Pd3NiCu2 (P4/mmm) / HISS / magnetic moment per atom: 0.19 Bohr magnetons per atom
Rh7Lu4Ge6 (Im-3m, cubic), V_Rh^0 (6-fold site), 34-atom supercell / DFT-r2SCAN / average nearest-neighbor outward relaxation at the defect site: 0.076 Å / largest displacement of a host atom: 0.076 Å
Be4SiC3N8 (C2, monoclinic) / DFT-HSE06 / orientationally averaged effective hole mass (harmonic average): 0.654 m0 / BeCN2–BeSiN2 mixing energy (I-42d endmembers as reference): 76.11 meV per atom
Ni5PdFe2Mn2 (Pmmm, orthorhombic) / BEEF-vdW / density of states N(E) averaged over approximately E_F ± 0.4 eV: 1.021 states/eV per atom / spin polarisation near the Fermi level: -23.27 % / maximum spin magnetic moment on a single atom: 3.458 Bohr magnetons
YMg4Ca5(1 1 0) slab (P4/mmm, tetragonal), 10.9 Å thick film / HSEsol / E_vac − E_F: 3.03 eV
Ga2CuNi3Zr2(11-20) slab (P3m1, trigonal), 10.2 Å thick film / vdW-DF3-opt2 / calculated VBM–CBM gap: 0.00 eV
SnMgNa2Se4(1 0 0) slab (I-4, tetragonal), 13.8 Å thick film / DFT (LDA) (remark: doubtful: it includes the strain energy of another functional's geometry) / surface energy: 0.41 J m⁻²
Hf6Ta4AlGaC4 (Cm) / DFT-r2SCAN / V/N: 16.1 Å3/atom
SnCaK2O4 (P2/m, monoclinic), Ca_Sn^0, 32-site supercell, all Δμ = 0 relative to the elemental phases / DFT (LDA) (remark: doubtful: it includes the strain energy of another functional's geometry) / defect formation enthalpy ΔH_f: 1.11 eV
Zr4AsS5 (C2/m) / r2SCAN+D3(BJ)-ATM / density of states N(E) averaged over approximately E_F ± 0.4 eV: 0.416 states/eV per atom
SnCo8Sc3 (P3m1, trigonal), Zn_Co (site 1 of 4), 1/24 substitution / r2SCAN+rVV10 (remark: doubtful: it includes the strain energy of another functional's geometry) / substitution energy: -0.08 eV
IrMgP(1 0 0) slab (Pnma, orthorhombic), 12.7 Å thick film / DFT (LDA) (remark: doubtful: it includes the strain energy of another functional's geometry) / surface energy: 1.67 J m⁻²
Zr2Nb2WC5 (Cm), neutral W-on-Nb antisite (site 2 of 2), 30-atom cell / DFT-HSE06 / density of states N(E) averaged over approximately E_F ± 0.4 eV: 0.240 states/eV per atom
LaCaO4 (Cm, monoclinic) / DFT-PBEsol / density of states N(E) averaged over approximately E_F ± 0.2 eV: 0.995 states/eV per atom
Ir2SrAs2(1 0 0) slab (I4/mmm, tetragonal), 4.0 Å thick film / r2SCAN+SOC (remark: doubtful: it includes the strain energy of another functional's geometry) / surface energy: 0.94 J m⁻²
Y8Ge3TeSe4 (R-3m, rhombohedral) / rMS-RPBEl / density of states N(E) averaged over approximately E_F ± 0.4 eV: 0.250 states/eV per atom
2H-elemental silver, Pd_Ag, 1/36 substitution / r2SCAN+SOC / density of states N(E) averaged over approximately E_F ± 0.4 eV: 0.282 states/eV per atom
ordered PtS0.8Se1.2 (P-3m1, trigonal), S_i^0, 45-atom supercell / HSE06+D3(BJ) / calculated largest energy gap near the Fermi level: 0.429 eV / calculated energy gap between occupied and unoccupied states: 0.429 eV
Rh3V2(0 0 1) slab (Immm, orthorhombic), 20.6 Å thick film / DFT-r2SCAN / density of states N(E) averaged over approximately E_F ± 0.2 eV: 1.024 states/eV per atom
PtSnS2Se2 (Cm, monoclinic) / HSE06+D3 / V/N: 22.8 Å3/atom
Cd2ZnSeTe2 (I-4m2), (100) surface, 4.4 Å film / HSEsol / calculated smallest direct gap: 2.609 eV
NiMnSe2 (P-3m1, trigonal), V_Se^0, 36-atom supercell / PBEsol+DMFT / maximum long-time d-shell magnetic moment in the paramagnetic phase: 4.217 Bohr magnetons / largest instantaneous d-electron local moment: 4.292 Bohr magnetons
Y2La2Ge2O(1 0 0) slab (I4/mmm, tetragonal), 11.3 Å thick film / DFT-r2SCAN / surface energy: 1.07 J m⁻²
GaMn4Hf (F-43m, cubic), Ga_Hf^0, 24-atom supercell / r2SCAN+rVV10 / density of states N(E) averaged over approximately E_F ± 0.4 eV: 1.043 states/eV per atom / spin polarisation near the Fermi level: 0.69 % / total magnetization of the cell: 35.81 Bohr magnetons / maximum spin magnetic moment on a single atom: 2.953 Bohr magnetons